Calculated properties

According to hybrid DFT (HSE06), the (10-10) surface of Pd2Bi (space group P-62m) (6.7 Å film) (remark: doubtful: it includes the strain energy of another functional's geometry) has an E$_{surf}$ of 0.9 J/m^2.
At the GAM level, the (100) facet of barium zincate (BaZnO$_2$) (space group Pna2$_1$) (6.3 Å film) shows an ionization energy of 3.2 eV.
At the EAM (force field) level, Co$_3$NiCu$_4$ (space group Fmm2) shows a G$_{VRH}$ of 62.42 GPa, a polycrystalline Young's modulus (Hill) of 163.0 GPa, a maximum zone-centre phonon frequency ω$_{max}$ of the modelled cell of 299.7 1/cm, a mixing energy relative to NiCu and CoCu in the Pmma structure of 0.413 meV per atom, a Poisson's ratio (Hill) of 0.306 and a longitudinal sound velocity v$_l$ (polycrystalline) of 5.019 km/s.
According to vdW-DF3-opt2, the (100) facet of avogadrite (potassium fluoroborate) (4.3 Å film) has a conduction band minimum below the vacuum level of 1.8 eV.
At the DFT (PBEsol) level, a (112̄0)-oriented surface of trigonal In₂Zn₂YLa (space group P3̄m1, no. 164) (4.6 Å film) shows an electronic DOS in a window of about ±0.2 eV centered on the Fermi energy of 1.025 states/eV per atom.
According to hybrid DFT (HSE06), Pd$_6$SnTe$_2$ (space group I4mm) has an electronic DOS in a window of about ±0.2 eV centered on the Fermi energy of 0.320 states/eV per atom.
According to DFT (r2SCAN), a sheet of CoO2 (space group R-3m) (1 layer) has a net magnetization of 0.3 μB per atom.
At the hybrid DFT (HSE06) level, $\mathrm{Cu_{Mg}}$ in MgHfZn$_2$ (space group Fm$\bar{3}$m) (1 in 8) shows a substitution energy E$_{sub}$ of 0.2 eV.
At the DFT (PBEsol) level, a TlMnAsI$_6$(11$\bar{2}$0) slab (space group P312) (11.0 Å film) shows a theoretical bandgap energy of 1.2 eV.
According to EAM (force field), Ta2Mo5 (space group R-3m) has a G$_{VRH}$ of 104.5 GPa, a polycrystalline Young's modulus (Hill) of 274.1 GPa, a C$_{11}$ of 385.2 GPa, a C$_{12}$ of 175.5 GPa, a C$_{13}$ of 170.4 GPa and a C$_{33}$ of 376.8 GPa.
At the DFT (PBEsol) level, $\mathrm{V_{Y}}$ (q = 0) in YNiCu (space group Pmma) (24-atom cell, from the pure elements) shows a ΔE$_f$ of 4.1 eV.
At the PBEsol+DMFT level, LaFeCuAl$_5$ (space group C2) shows a long-time d-shell moment in the paramagnet (maximum over sites) of 0.534 μB, a max. instantaneous d moment of 1.736 μB and a ratio of the quasiparticle effective mass to the band mass of 1.374.